DFT results

Ru₂ScTi (space group Fm3̄m, No. 225) was studied in DFT-r2SCAN, where its average Bader charge of Sc equals 1.48 e, its average Bader charge of Ti equals 1.40 e and its average Bader charge of Ru equals -1.44 e. Within DFT-r2SCAN, Mg₅Sc₇ (space group Cm, No. 8) is found to have an average Bader charge of Mg of -0.30 e.